Relaxed structures from a DFT study of Al on Ga's site near the interface of pseudomorphic Al0.25Ga0.75N on GaN(0001)

They can include metastable forms and reference structures, such as a clean host or a free molecule. Learned potentials proposed many of the starting structures, and made any amorphous part.

A periodic cell (Al21Ga139N160, charge -1, net moment 1 μB), relaxed in r2SCAN:
320
Lattice="12.7344 0 0 0 11.0283 0 0 0 25.7721" pbc="T T T"
N -0.001 1.84 0.711
N 3.183 1.838 0.666
N 6.366 1.84 0.712
N 9.55 1.838 0.666
N 1.589 4.594 0.712
N 4.776 4.594 0.712
N 7.957 4.594 0.711
N 11.144 4.594 0.712
N 0 7.352 0.666
N 3.183 7.354 0.712
N 6.366 7.352 0.666
N 9.55 7.354 0.712
N 1.593 10.108 0.711
N 4.773 10.108 0.712
N 7.96 10.108 0.712
N 11.14 10.108 0.711
Ga 1.596 0.922 1.339
Ga 4.769 0.922 1.34
Ga 7.963 0.922 1.339
Ga 11.137 0.922 1.34
Ga 3.183 3.67 1.34
Ga 9.55 3.67 1.339
Ga 1.586 6.436 1.34
Ga 4.779 6.436 1.34
Ga 7.953 6.436 1.339
Ga 11.148 6.436 1.34
Ga -0.001 9.184 1.339
Ga 6.366 9.184 1.34
Ga -0.001 3.676 1.352
Ga 6.366 3.676 1.351
Ga 3.183 9.19 1.351
Ga 9.55 9.19 1.352
N 1.593 0.92 3.293
N 4.772 0.919 3.295
N 7.96 0.92 3.294
N 11.141 0.919 3.295
N 0 3.675 3.302
N 3.183 3.673 3.295
N 6.366 3.676 3.301
N 9.551 3.674 3.293
N 1.589 6.435 3.295
N 4.776 6.434 3.295
N 7.957 6.434 3.293
N 11.145 6.434 3.295
N 0 9.188 3.293
N 3.183 9.19 3.301
N 6.366 9.188 3.295
N 9.551 9.191 3.302
Ga 0.001 1.836 3.936
Ga 3.182 1.837 3.939
Ga 6.366 1.837 3.933
Ga 9.55 1.838 3.937
Ga 1.592 4.596 3.934
Ga 4.774 4.595 3.934
Ga 7.959 4.595 3.933
Ga 11.142 4.595 3.934
Ga 0 7.354 3.939
Ga 3.183 7.353 3.936
Ga 6.367 7.352 3.937
Ga 9.55 7.351 3.934
Ga 1.59 10.11 3.933
Ga 4.774 10.109 3.936
Ga 7.958 10.11 3.934
Ga 11.144 10.109 3.936
N 0.002 1.836 5.892
N 3.18 1.836 5.894
N 6.366 1.838 5.888
N 9.55 1.838 5.89
N 1.591 4.596 5.888
N 4.773 4.595 5.889
N 7.958 4.595 5.888
N 11.142 4.595 5.889
N 0 7.356 5.894
N 3.182 7.355 5.892
N 6.366 7.352 5.89
N 9.55 7.352 5.888
N 1.591 10.109 5.885
N 4.772 10.108 5.892
N 7.958 10.109 5.889
N 11.145 10.108 5.892
Ga 1.591 0.914 6.536
Ga 4.775 0.919 6.527
Ga 7.958 0.919 6.526
Ga 11.142 0.919 6.527
Ga 0 3.675 6.527
Ga 3.182 3.676 6.527
Ga 6.366 3.676 6.526
Ga 9.55 3.677 6.526
Ga 1.591 6.433 6.527
Ga 4.773 6.434 6.527
Ga 7.958 6.433 6.526
Ga 11.142 6.434 6.527
Ga 0.003 9.193 6.536
Ga 3.179 9.193 6.535
Ga 6.365 9.19 6.527
Ga 9.551 9.19 6.527
N 1.591 0.872 8.497
N 4.775 0.919 8.48
N 7.958 0.919 8.481
N 11.142 0.919 8.48
N 0.003 3.669 8.483
N 3.18 3.67 8.481
N 6.365 3.678 8.483
N 9.552 3.678 8.481
N 1.592 6.432 8.48
N 4.769 6.437 8.482
N 7.959 6.434 8.481
N 11.147 6.437 8.482
N 0.04 9.213 8.497
N 3.143 9.213 8.5
N 6.362 9.191 8.482
N 9.556 9.191 8.484
Ga 0.005 1.828 9.117
Ga 3.177 1.829 9.114
Ga 6.366 1.837 9.118
Ga 9.551 1.838 9.115
Ga 1.592 4.595 9.118
Ga 4.77 4.596 9.118
Ga 7.96 4.596 9.118
Ga 11.145 4.596 9.118
Ga 0.005 7.361 9.115
Ga 3.178 7.36 9.117
Ga 6.365 7.352 9.116
Ga 9.552 7.351 9.118
Al 1.59 10.109 9.113
Ga 4.766 10.109 9.117
Ga 7.957 10.11 9.118
Ga 11.153 10.109 9.117
N 1.589 10.11 11.02
N -0.001 1.834 11.074
N 3.182 1.837 11.069
N 6.366 1.836 11.074
N 9.55 1.839 11.069
N 1.593 4.596 11.075
N 4.771 4.596 11.074
N 7.96 4.597 11.075
N 11.14 4.596 11.074
N 3.182 7.35 11.074
N 9.55 7.349 11.075
N 0 7.353 11.069
N 6.366 7.352 11.07
N 4.776 10.111 11.074
N 7.956 10.11 11.074
N 11.145 10.111 11.074
Ga 1.593 0.911 11.701
Ga 4.773 0.92 11.71
Ga 7.96 0.92 11.711
Ga 11.14 0.92 11.71
Ga 0 3.675 11.7
Ga 3.182 3.673 11.711
Ga 6.366 3.676 11.7
Ga 9.55 3.675 11.711
Ga 1.589 6.433 11.71
Ga 4.775 6.435 11.711
Ga 7.957 6.434 11.712
Ga 11.144 6.435 11.711
Ga 0.006 9.192 11.701
Ga 3.176 9.194 11.69
Ga 6.365 9.188 11.711
Ga 9.551 9.19 11.7
N 0 3.675 13.649
N 6.367 3.676 13.649
N 3.18 9.192 13.641
N 9.551 9.19 13.649
N 1.623 0.933 13.665
N 4.744 0.937 13.672
N 7.99 0.937 13.673
N 11.111 0.937 13.672
N 3.183 3.639 13.673
N 9.551 3.64 13.673
N 1.56 6.451 13.672
N 4.806 6.451 13.673
N 7.928 6.451 13.674
N 11.174 6.451 13.673
N 0.003 9.155 13.665
N 6.366 9.154 13.673
Ga 0.001 1.837 14.284
Al 3.182 1.836 14.272
Ga 6.367 1.838 14.287
Al 9.551 1.838 14.275
Ga 1.591 4.595 14.287
Ga 4.775 4.595 14.287
Ga 7.958 4.595 14.287
Ga 11.143 4.595 14.287
Al 0 7.353 14.272
Ga 3.183 7.354 14.284
Al 6.367 7.352 14.275
Ga 9.551 7.352 14.287
Ga 1.592 10.109 14.287
Ga 4.773 10.108 14.284
Ga 7.959 10.109 14.287
Ga 11.143 10.108 14.284
N 3.182 1.837 16.167
N 9.55 1.838 16.169
N 0 1.873 16.243
N 6.366 1.874 16.245
N 1.56 4.577 16.245
N 4.806 4.577 16.245
N 7.927 4.577 16.246
N 11.173 4.577 16.245
N 0 7.353 16.167
N 3.183 7.389 16.243
N 6.367 7.352 16.169
N 9.55 7.388 16.245
N 1.622 10.091 16.244
N 4.743 10.091 16.243
N 7.99 10.091 16.245
N 11.111 10.091 16.243
Ga 1.597 0.922 16.847
Ga 4.768 0.922 16.846
Ga 7.965 0.922 16.847
Ga 11.136 0.922 16.846
Al 0 3.675 16.843
Ga 3.183 3.668 16.846
Al 6.366 3.676 16.844
Ga 9.55 3.669 16.848
Ga 1.585 6.437 16.846
Ga 4.78 6.437 16.847
Ga 7.952 6.436 16.848
Ga 11.149 6.437 16.847
Ga -0.001 9.183 16.847
Al 3.183 9.19 16.843
Ga 6.366 9.183 16.847
Al 9.55 9.19 16.843
N 0 3.676 18.735
N 6.367 3.676 18.735
N 3.183 9.19 18.735
N 9.551 9.19 18.735
N 1.625 0.938 18.805
N 4.742 0.938 18.805
N 7.992 0.938 18.805
N 11.109 0.938 18.805
N 3.183 3.637 18.805
N 9.55 3.637 18.805
N 1.558 6.452 18.804
N 4.808 6.452 18.805
N 7.926 6.452 18.805
N 11.176 6.452 18.805
N 0 9.152 18.805
N 6.367 9.152 18.805
Ga 0 1.844 19.409
Al 3.183 1.838 19.408
Ga 6.367 1.844 19.409
Al 9.551 1.838 19.408
Ga 1.586 4.591 19.409
Ga 4.781 4.591 19.409
Ga 7.953 4.591 19.409
Ga 11.148 4.591 19.409
Al 0 7.352 19.408
Ga 3.183 7.359 19.409
Al 6.367 7.352 19.408
Ga 9.551 7.359 19.409
Ga 1.597 10.106 19.409
Ga 4.769 10.105 19.409
Ga 7.964 10.106 19.409
Ga 11.136 10.106 19.409
N 3.183 1.838 21.297
N 9.55 1.838 21.297
N 0 7.352 21.297
N 6.367 7.352 21.297
N 0 1.876 21.367
N 6.367 1.876 21.367
N 1.558 4.576 21.367
N 4.808 4.576 21.367
N 7.925 4.576 21.367
N 11.175 4.576 21.367
N 3.183 7.39 21.367
N 9.55 7.39 21.367
N 1.624 10.09 21.367
N 4.742 10.09 21.367
N 7.992 10.09 21.367
N 11.109 10.09 21.367
Ga 1.598 0.923 21.972
Ga 4.768 0.923 21.972
Ga 7.965 0.923 21.972
Ga 11.136 0.923 21.972
Al 0 3.676 21.973
Ga 3.183 3.668 21.972
Al 6.367 3.676 21.973
Ga 9.55 3.668 21.972
Ga 1.585 6.437 21.972
Ga 4.782 6.437 21.972
Ga 7.952 6.437 21.972
Ga 11.149 6.437 21.972
Ga -0.001 9.182 21.972
Al 3.183 9.19 21.973
Ga 6.367 9.182 21.972
Al 9.55 9.19 21.973
N 1.626 0.939 23.928
N 4.74 0.939 23.928
N 7.994 0.939 23.928
N 11.107 0.939 23.927
N 3.183 3.635 23.928
N 9.55 3.635 23.928
N 0 3.676 23.864
N 6.367 3.676 23.864
N 1.556 6.453 23.928
N 4.81 6.453 23.928
N 7.923 6.453 23.928
N 11.177 6.453 23.928
N 0 9.149 23.928
N 6.367 9.149 23.928
N 3.183 9.19 23.864
N 9.55 9.19 23.864
Ga 0 1.842 24.532
Al 3.183 1.838 24.541
Ga 6.367 1.842 24.533
Al 9.55 1.838 24.541
Ga 1.587 4.593 24.533
Ga 4.779 4.593 24.533
Ga 7.955 4.593 24.532
Ga 11.146 4.593 24.533
Al 0 7.352 24.541
Ga 3.183 7.356 24.533
Al 6.367 7.352 24.541
Ga 9.55 7.356 24.533
Ga 1.595 10.107 24.532
Ga 4.771 10.107 24.533
Ga 7.962 10.107 24.533
Ga 11.138 10.107 24.532

A periodic cell (Al21Ga139N160), relaxed in r2SCAN:
320
Lattice="12.7344 0 0 0 11.0283 0 0 0 25.7721" pbc="T T T"
N -0.001 1.84 0.713
N 3.183 1.838 0.668
N 6.366 1.84 0.714
N 9.55 1.838 0.668
N 1.589 4.594 0.714
N 4.776 4.594 0.714
N 7.956 4.594 0.713
N 11.143 4.594 0.714
N -0.001 7.352 0.668
N 3.182 7.354 0.714
N 6.366 7.352 0.668
N 9.55 7.354 0.714
N 1.592 10.108 0.713
N 4.773 10.109 0.714
N 7.96 10.108 0.714
N 11.14 10.108 0.714
Ga 1.596 0.922 1.339
Ga 4.769 0.922 1.34
Ga 7.963 0.922 1.339
Ga 11.137 0.922 1.34
Ga 3.182 3.67 1.339
Ga 9.55 3.67 1.339
Ga 1.585 6.437 1.34
Ga 4.779 6.436 1.339
Ga 7.953 6.436 1.339
Ga 11.147 6.436 1.339
Ga -0.001 9.184 1.339
Ga 6.366 9.185 1.339
Ga -0.001 3.676 1.351
Ga 6.366 3.676 1.35
Ga 3.182 9.19 1.351
Ga 9.55 9.191 1.351
N 1.592 0.92 3.294
N 4.771 0.92 3.297
N 7.96 0.92 3.295
N 11.14 0.92 3.297
N -0.001 3.675 3.303
N 3.182 3.673 3.296
N 6.366 3.676 3.302
N 9.55 3.674 3.295
N 1.589 6.435 3.297
N 4.775 6.435 3.296
N 7.956 6.434 3.295
N 11.144 6.435 3.296
N -0.001 9.188 3.295
N 3.182 9.19 3.302
N 6.365 9.189 3.296
N 9.55 9.191 3.303
Ga 0 1.836 3.935
Ga 3.181 1.837 3.938
Ga 6.366 1.837 3.932
Ga 9.55 1.838 3.936
Ga 1.591 4.596 3.933
Ga 4.773 4.596 3.933
Ga 7.959 4.596 3.932
Ga 11.141 4.596 3.933
Ga -0.001 7.354 3.938
Ga 3.182 7.353 3.935
Ga 6.366 7.352 3.936
Ga 9.55 7.351 3.933
Ga 1.59 10.11 3.932
Ga 4.774 10.109 3.935
Ga 7.957 10.11 3.933
Ga 11.144 10.109 3.935
N 0.002 1.836 5.892
N 3.18 1.836 5.894
N 6.366 1.838 5.888
N 9.55 1.838 5.89
N 1.591 4.595 5.888
N 4.773 4.595 5.889
N 7.958 4.595 5.888
N 11.142 4.595 5.889
N -0.001 7.355 5.894
N 3.182 7.355 5.892
N 6.366 7.352 5.89
N 9.55 7.352 5.888
N 1.591 10.109 5.885
N 4.772 10.108 5.892
N 7.958 10.109 5.889
N 11.145 10.108 5.892
Ga 1.59 0.913 6.535
Ga 4.775 0.919 6.526
Ga 7.957 0.919 6.525
Ga 11.142 0.919 6.526
Ga 0 3.675 6.526
Ga 3.182 3.675 6.526
Ga 6.366 3.676 6.525
Ga 9.55 3.677 6.525
Ga 1.591 6.433 6.526
Ga 4.773 6.434 6.526
Ga 7.958 6.433 6.525
Ga 11.142 6.434 6.526
Ga 0.003 9.193 6.534
Ga 3.178 9.193 6.534
Ga 6.365 9.19 6.526
Ga 9.55 9.19 6.525
N 1.59 0.873 8.495
N 4.774 0.919 8.479
N 7.957 0.92 8.479
N 11.142 0.919 8.479
N 0.002 3.669 8.482
N 3.179 3.67 8.48
N 6.365 3.678 8.481
N 9.551 3.678 8.479
N 1.591 6.432 8.479
N 4.769 6.437 8.48
N 7.958 6.434 8.479
N 11.146 6.437 8.48
N 0.038 9.214 8.495
N 3.143 9.213 8.498
N 6.361 9.191 8.48
N 9.555 9.191 8.482
Ga 0.005 1.827 9.116
Ga 3.177 1.829 9.113
Ga 6.365 1.837 9.117
Ga 9.551 1.839 9.114
Ga 1.592 4.595 9.117
Ga 4.769 4.596 9.116
Ga 7.959 4.596 9.117
Ga 11.144 4.596 9.116
Ga 0.004 7.361 9.113
Ga 3.178 7.36 9.115
Ga 6.365 7.352 9.115
Ga 9.551 7.351 9.117
Al 1.59 10.11 9.112
Ga 4.766 10.109 9.115
Ga 7.957 10.11 9.116
Ga 11.152 10.109 9.115
N 1.588 10.111 11.018
N -0.001 1.835 11.071
N 3.182 1.837 11.066
N 6.366 1.836 11.072
N 9.55 1.839 11.067
N 1.593 4.596 11.072
N 4.771 4.597 11.072
N 7.96 4.597 11.072
N 11.14 4.597 11.072
N 9.55 7.35 11.072
N -0.001 7.353 11.066
N 3.182 7.35 11.071
N 6.366 7.352 11.067
N 4.776 10.111 11.071
N 7.956 10.111 11.072
N 11.144 10.111 11.071
Ga 1.592 0.912 11.701
Ga 4.773 0.92 11.709
Ga 7.959 0.92 11.71
Ga 11.139 0.92 11.709
Ga -0.001 3.675 11.699
Ga 3.182 3.673 11.71
Ga 6.365 3.677 11.699
Ga 9.55 3.675 11.71
Ga 1.589 6.434 11.709
Ga 4.775 6.435 11.71
Ga 7.956 6.435 11.711
Ga 11.144 6.435 11.71
Ga 0.006 9.193 11.7
Ga 3.175 9.195 11.689
Ga 6.365 9.189 11.71
Ga 9.55 9.191 11.699
N -0.001 3.676 13.646
N 6.365 3.676 13.646
N 3.179 9.192 13.638
N 9.55 9.19 13.646
N 1.622 0.934 13.662
N 4.743 0.937 13.669
N 7.989 0.937 13.67
N 11.11 0.937 13.669
N 3.182 3.64 13.67
N 9.55 3.641 13.67
N 1.56 6.451 13.669
N 4.805 6.452 13.67
N 7.927 6.451 13.67
N 11.173 6.452 13.67
N 0.002 9.156 13.662
N 6.365 9.155 13.67
Ga 0 1.837 14.284
Al 3.182 1.837 14.271
Ga 6.366 1.839 14.286
Al 9.55 1.838 14.274
Ga 1.59 4.595 14.286
Ga 4.774 4.595 14.286
Ga 7.957 4.595 14.287
Ga 11.142 4.595 14.286
Al 0 7.354 14.271
Ga 3.182 7.354 14.283
Al 6.366 7.352 14.274
Ga 9.55 7.353 14.286
Ga 1.591 10.109 14.286
Ga 4.772 10.109 14.283
Ga 7.958 10.109 14.286
Ga 11.143 10.109 14.284
N 3.182 1.838 16.166
N 9.55 1.838 16.168
N 0 1.874 16.241
N 6.366 1.874 16.243
N 1.56 4.578 16.242
N 4.805 4.578 16.243
N 7.927 4.577 16.243
N 11.173 4.578 16.243
N -0.001 7.353 16.165
N 3.182 7.389 16.241
N 6.366 7.352 16.168
N 9.55 7.388 16.243
N 1.622 10.092 16.242
N 4.742 10.091 16.241
N 7.989 10.092 16.243
N 11.111 10.091 16.241
Ga 1.597 0.923 16.847
Ga 4.767 0.922 16.846
Ga 7.964 0.923 16.847
Ga 11.136 0.922 16.846
Al -0.001 3.676 16.843
Ga 3.182 3.669 16.847
Al 6.366 3.676 16.843
Ga 9.55 3.669 16.848
Ga 1.584 6.438 16.846
Ga 4.78 6.437 16.847
Ga 7.952 6.437 16.848
Ga 11.148 6.437 16.847
Al 3.182 9.191 16.843
Ga 6.365 9.184 16.847
Al 9.55 9.191 16.843
Ga 12.733 9.183 16.847
N 6.366 3.676 18.735
N 12.733 3.676 18.734
N 3.182 9.19 18.735
N 9.55 9.191 18.735
N 1.624 0.938 18.804
N 4.741 0.938 18.804
N 7.991 0.938 18.804
N 11.108 0.938 18.804
N 3.182 3.638 18.804
N 9.55 3.638 18.805
N 1.557 6.452 18.803
N 4.807 6.453 18.804
N 7.925 6.452 18.805
N 11.175 6.453 18.804
N -0.001 9.152 18.804
N 6.366 9.152 18.804
Ga -0.001 1.845 19.41
Al 3.183 1.838 19.408
Ga 6.366 1.845 19.41
Al 9.55 1.838 19.408
Ga 1.585 4.592 19.409
Ga 4.78 4.592 19.409
Ga 7.952 4.592 19.41
Ga 11.147 4.592 19.409
Al -0.001 7.352 19.408
Ga 3.182 7.359 19.41
Al 6.366 7.353 19.408
Ga 9.55 7.359 19.41
Ga 1.596 10.106 19.41
Ga 4.768 10.106 19.41
Ga 7.963 10.106 19.41
Ga 11.136 10.106 19.41
N 3.183 1.838 21.298
N 9.55 1.838 21.298
N -0.001 7.352 21.298
N 6.366 7.352 21.298
N -0.001 1.876 21.367
N 6.366 1.876 21.368
N 1.558 4.576 21.367
N 4.807 4.576 21.368
N 7.925 4.576 21.368
N 11.174 4.576 21.368
N 3.182 7.39 21.368
N 9.55 7.39 21.368
N 1.623 10.091 21.368
N 4.741 10.09 21.368
N 7.991 10.09 21.368
N 11.108 10.09 21.368
Ga 1.597 0.923 21.972
Ga 4.768 0.923 21.973
Ga 7.964 0.923 21.973
Ga 11.135 0.923 21.973
Al -0.001 3.676 21.973
Ga 3.182 3.669 21.972
Al 6.366 3.676 21.973
Ga 9.55 3.669 21.973
Ga 1.584 6.437 21.972
Ga 4.781 6.437 21.973
Ga 7.951 6.437 21.973
Ga 11.148 6.437 21.973
Ga -0.001 9.183 21.973
Al 3.182 9.19 21.973
Ga 6.366 9.183 21.973
Al 9.549 9.19 21.973
N 1.625 0.939 23.929
N 4.739 0.939 23.929
N 7.993 0.939 23.93
N 11.107 0.939 23.929
N 3.182 3.636 23.929
N 9.55 3.636 23.929
N -0.001 3.676 23.866
N 6.366 3.676 23.866
N 1.556 6.453 23.929
N 4.809 6.454 23.929
N 7.923 6.454 23.929
N 11.176 6.454 23.929
N 3.182 9.19 23.866
N 6.366 9.15 23.929
N 9.549 9.19 23.866
N 12.733 9.15 23.929
Ga -0.001 1.843 24.533
Al 3.183 1.838 24.541
Ga 6.366 1.843 24.533
Al 9.55 1.838 24.542
Ga 1.587 4.593 24.533
Ga 4.778 4.593 24.533
Ga 7.954 4.593 24.532
Ga 11.145 4.593 24.533
Al -0.001 7.352 24.541
Ga 3.182 7.357 24.533
Al 6.366 7.352 24.542
Ga 9.55 7.357 24.533
Ga 1.594 10.107 24.532
Ga 4.77 10.107 24.533
Ga 7.962 10.107 24.533
Ga 11.137 10.107 24.533

A periodic cell (Al21Ga139N160, charge +1, net moment 1 μB), relaxed in r2SCAN:
320
Lattice="12.7344 0 0 0 11.0283 0 0 0 25.7721" pbc="T T T"
N 0 1.84 0.713
N 3.184 1.838 0.668
N 6.367 1.84 0.713
N 9.551 1.838 0.668
N 1.59 4.594 0.713
N 4.777 4.594 0.713
N 7.957 4.594 0.712
N 11.144 4.594 0.713
N 0 7.352 0.668
N 3.183 7.354 0.713
N 6.367 7.352 0.668
N 9.551 7.354 0.713
N 1.593 10.108 0.712
N 4.773 10.108 0.713
N 7.96 10.108 0.713
N 11.141 10.108 0.713
Ga 1.598 0.922 1.335
Ga 4.771 0.921 1.336
Ga 7.965 0.922 1.335
Ga 11.139 0.921 1.336
Ga 0.001 3.675 1.347
Ga 3.184 3.67 1.336
Ga 6.368 3.676 1.347
Ga 9.552 3.67 1.335
Ga 1.588 6.436 1.336
Ga 4.781 6.436 1.336
Ga 7.955 6.436 1.335
Ga 11.149 6.436 1.336
Ga 0.001 9.184 1.335
Ga 3.185 9.19 1.347
Ga 6.368 9.184 1.336
Ga 9.552 9.19 1.347
N 1.592 0.92 3.293
N 4.771 0.92 3.295
N 7.959 0.92 3.293
N 11.14 0.92 3.295
N 3.182 3.673 3.294
N 6.365 3.677 3.3
N 9.549 3.675 3.293
N 12.733 3.676 3.301
N 1.588 6.435 3.295
N 4.774 6.435 3.294
N 7.955 6.435 3.293
N 11.144 6.435 3.294
N 3.182 9.191 3.3
N 6.365 9.189 3.294
N 9.55 9.191 3.301
N 12.733 9.188 3.293
Ga 3.179 1.837 3.937
Ga 6.364 1.837 3.931
Ga 9.548 1.838 3.935
Ga 12.732 1.837 3.934
Ga 1.589 4.596 3.932
Ga 4.771 4.596 3.932
Ga 7.957 4.596 3.931
Ga 11.139 4.596 3.932
Ga 3.18 7.353 3.934
Ga 6.364 7.353 3.935
Ga 9.548 7.352 3.932
Ga 12.732 7.354 3.937
Ga 1.588 10.11 3.931
Ga 4.771 10.109 3.934
Ga 7.955 10.11 3.932
Ga 11.142 10.11 3.934
N 0.002 1.836 5.889
N 3.18 1.836 5.891
N 6.366 1.838 5.885
N 9.55 1.839 5.887
N 1.591 4.596 5.886
N 4.773 4.596 5.886
N 7.958 4.596 5.886
N 11.142 4.596 5.886
N 0 7.356 5.891
N 3.182 7.356 5.89
N 6.366 7.352 5.888
N 9.55 7.352 5.886
N 1.591 10.11 5.883
N 4.772 10.108 5.89
N 7.958 10.11 5.886
N 11.145 10.108 5.89
Ga 1.592 0.914 6.536
Ga 4.776 0.919 6.527
Ga 7.959 0.919 6.527
Ga 11.143 0.919 6.527
Ga 0.001 3.675 6.527
Ga 3.183 3.676 6.527
Ga 6.367 3.677 6.527
Ga 9.552 3.677 6.527
Ga 1.593 6.433 6.528
Ga 4.775 6.434 6.527
Ga 7.96 6.433 6.527
Ga 11.144 6.434 6.527
Ga 0.005 9.193 6.536
Ga 3.18 9.193 6.536
Ga 6.367 9.191 6.527
Ga 9.552 9.19 6.527
N 1.589 0.873 8.494
N 4.774 0.919 8.477
N 7.957 0.92 8.477
N 11.141 0.92 8.477
N 0.001 3.671 8.48
N 3.179 3.671 8.478
N 6.364 3.678 8.479
N 9.55 3.679 8.477
N 1.59 6.433 8.477
N 4.768 6.437 8.478
N 7.957 6.435 8.477
N 11.146 6.438 8.478
N 0.037 9.214 8.493
N 3.142 9.214 8.496
N 6.36 9.192 8.478
N 9.554 9.192 8.48
Ga 0.003 1.829 9.119
Ga 3.175 1.83 9.117
Ga 6.363 1.838 9.12
Ga 9.549 1.839 9.118
Ga 1.59 4.596 9.121
Ga 4.768 4.597 9.12
Ga 7.957 4.597 9.12
Ga 11.142 4.597 9.12
Ga 0.003 7.363 9.117
Ga 3.176 7.361 9.119
Ga 6.363 7.353 9.118
Ga 9.55 7.352 9.121
Al 1.588 10.11 9.115
Ga 4.764 10.11 9.119
Ga 7.955 10.111 9.12
Ga 11.151 10.11 9.119
N 1.588 10.111 11.017
N -0.001 1.835 11.07
N 3.182 1.838 11.065
N 6.366 1.836 11.071
N 9.549 1.839 11.066
N 1.593 4.596 11.071
N 4.771 4.597 11.071
N 7.96 4.597 11.071
N 11.14 4.597 11.071
N 9.55 7.35 11.071
N -0.001 7.353 11.065
N 3.182 7.35 11.07
N 6.366 7.352 11.066
N 4.776 10.111 11.07
N 7.955 10.111 11.071
N 11.144 10.111 11.07
Ga 1.593 0.912 11.705
Ga 4.773 0.92 11.714
Ga 7.96 0.92 11.715
Ga 11.14 0.92 11.714
Ga 0 3.675 11.704
Ga 3.182 3.673 11.714
Ga 6.366 3.677 11.704
Ga 9.551 3.675 11.715
Ga 1.59 6.434 11.714
Ga 4.775 6.435 11.714
Ga 7.957 6.435 11.715
Ga 11.145 6.435 11.714
Ga 0.007 9.193 11.705
Ga 3.175 9.195 11.694
Ga 6.365 9.189 11.714
Ga 9.551 9.191 11.703
N 6.365 3.677 13.647
N 12.733 3.676 13.646
N 3.179 9.192 13.639
N 9.549 9.191 13.646
N 1.621 0.934 13.662
N 4.743 0.937 13.669
N 7.988 0.937 13.67
N 11.11 0.937 13.669
N 3.182 3.64 13.67
N 9.549 3.641 13.67
N 1.559 6.451 13.669
N 4.804 6.452 13.67
N 7.927 6.451 13.67
N 11.172 6.452 13.67
N 0.001 9.156 13.662
N 6.365 9.155 13.67
Ga -0.001 1.837 14.287
Al 3.181 1.837 14.274
Ga 6.365 1.839 14.29
Al 9.549 1.838 14.277
Ga 1.59 4.595 14.29
Ga 4.773 4.595 14.29
Ga 7.957 4.595 14.291
Ga 11.142 4.595 14.29
Al -0.001 7.354 14.274
Ga 3.181 7.354 14.287
Al 6.365 7.352 14.277
Ga 9.549 7.353 14.29
Ga 1.59 10.109 14.29
Ga 4.772 10.109 14.287
Ga 7.957 10.109 14.29
Ga 11.142 10.109 14.287
N 3.182 1.838 16.167
N 9.55 1.838 16.169
N 0 1.873 16.242
N 6.366 1.874 16.244
N 1.56 4.577 16.244
N 4.805 4.577 16.244
N 7.927 4.577 16.244
N 11.172 4.577 16.244
N -0.001 7.353 16.167
N 3.182 7.389 16.242
N 6.366 7.352 16.169
N 9.55 7.388 16.244
N 1.622 10.091 16.243
N 4.742 10.091 16.242
N 7.989 10.091 16.244
N 11.111 10.091 16.242
Ga 1.597 0.923 16.849
Ga 4.767 0.922 16.848
Ga 7.964 0.923 16.849
Ga 11.136 0.922 16.848
Al -0.001 3.676 16.845
Ga 3.182 3.668 16.849
Al 6.366 3.676 16.846
Ga 9.55 3.669 16.85
Ga 1.585 6.437 16.848
Ga 4.78 6.437 16.849
Ga 7.952 6.437 16.85
Ga 11.148 6.437 16.849
Ga -0.001 9.183 16.849
Al 3.182 9.19 16.845
Ga 6.366 9.183 16.849
Al 9.55 9.19 16.845
N 6.366 3.676 18.737
N 12.733 3.676 18.736
N 3.182 9.19 18.736
N 9.55 9.19 18.736
N 1.623 0.938 18.806
N 4.741 0.938 18.805
N 7.991 0.938 18.806
N 11.109 0.938 18.805
N 3.182 3.638 18.805
N 9.55 3.638 18.806
N 1.558 6.452 18.805
N 4.807 6.452 18.806
N 7.925 6.452 18.806
N 11.175 6.452 18.806
N -0.001 9.152 18.806
N 6.366 9.152 18.806
Ga -0.001 1.844 19.409
Al 3.182 1.838 19.408
Ga 6.366 1.844 19.409
Al 9.55 1.838 19.408
Ga 1.585 4.592 19.409
Ga 4.78 4.592 19.409
Ga 7.952 4.592 19.41
Ga 11.147 4.592 19.409
Al -0.001 7.352 19.408
Ga 3.182 7.359 19.409
Al 6.366 7.352 19.408
Ga 9.55 7.359 19.409
Ga 1.596 10.106 19.409
Ga 4.768 10.106 19.409
Ga 7.963 10.106 19.409
Ga 11.136 10.106 19.409
N 3.183 1.838 21.299
N 9.55 1.838 21.299
N -0.001 7.352 21.299
N 6.366 7.352 21.299
N -0.001 1.876 21.369
N 6.366 1.876 21.369
N 1.558 4.576 21.369
N 4.807 4.576 21.369
N 7.925 4.576 21.369
N 11.175 4.576 21.369
N 3.183 7.39 21.369
N 9.55 7.39 21.369
N 1.624 10.09 21.369
N 4.742 10.09 21.369
N 7.991 10.09 21.369
N 11.109 10.09 21.369
Ga 1.597 0.922 21.97
Ga 4.768 0.922 21.97
Ga 7.965 0.922 21.969
Ga 11.136 0.922 21.97
Al -0.001 3.676 21.971
Ga 3.183 3.668 21.97
Al 6.366 3.676 21.971
Ga 9.55 3.668 21.97
Ga 1.585 6.436 21.97
Ga 4.781 6.437 21.969
Ga 7.952 6.437 21.97
Ga 11.148 6.437 21.969
Ga -0.001 9.183 21.97
Al 3.183 9.19 21.971
Ga 6.366 9.183 21.97
Al 9.55 9.19 21.971
N 1.625 0.939 23.93
N 4.739 0.939 23.93
N 7.992 0.939 23.93
N 11.107 0.939 23.93
N 3.182 3.636 23.93
N 9.55 3.636 23.93
N -0.001 3.676 23.867
N 6.366 3.676 23.867
N 1.556 6.453 23.93
N 4.809 6.453 23.93
N 7.923 6.453 23.93
N 11.176 6.453 23.93
N 3.182 9.19 23.867
N 6.366 9.15 23.93
N 9.549 9.19 23.867
N 12.733 9.15 23.93
Al 3.182 1.838 24.537
Ga 6.365 1.842 24.528
Al 9.55 1.838 24.537
Ga 12.733 1.842 24.528
Ga 1.587 4.593 24.528
Ga 4.777 4.593 24.528
Ga 7.954 4.593 24.527
Ga 11.145 4.593 24.528
Al -0.001 7.352 24.537
Ga 3.182 7.356 24.528
Al 6.366 7.352 24.537
Ga 9.549 7.356 24.528
Ga 1.594 10.107 24.527
Ga 4.771 10.107 24.528
Ga 7.961 10.107 24.528
Ga 11.138 10.107 24.528
